[DFT-PBE] GaAl3O6 (R32): volume = 9.1 Å³ per atom